First-principles data

Crystal	System	Theory	Remark	Result
amorphous In-Ga-Zn-O (In:Ga:Zn = 1:3:2)	O atom (bonded to 1 In, 1 Ga and 2 Zn; 2.45 Å from the defect) at an O vacancy holding one H (charge -1; as H on metal; the missing O was bonded to 3 Ga and 1 Zn; nearest metals Ga at 2.0 Å, Ga at 2.2 Å, Ga at 2.4 Å, Zn at 2.4 Å and Ga at 3.0 Å)	r²SCAN	such values missed their lab check; a learned potential made the glass; it may ionize in a larger cell; metals trap two of the electrons, and in HSE06 such forms are almost never as stable as charge +1; includes a lasting rearrangement of the glass	¹⁷O quadrupole coupling C_Q (eQV_zz/h) 1.42 MHz; electric-field-gradient (EFG) asymmetry η 0.87
amorphous InGaZnO4 (cooled at 3 K/ps)	O atom (bonded to 1 In and 2 Ga; 2.86 Å from the defect) at an O vacancy holding two H (charge 0; as two H on metals; the missing O was bonded to 1 In, 1 Ga and 1 Zn; nearest metals Zn at 2.1 Å, In at 2.1 Å, Zn at 2.7 Å, Ga at 3.0 Å and Ga at 3.1 Å)	HSE06 on r2SCAN geometries	such values missed their lab check; a learned potential made the glass; the sign means little, as η is near 1	¹⁷O quadrupole coupling C_Q (eQV_zz/h) 3.69 MHz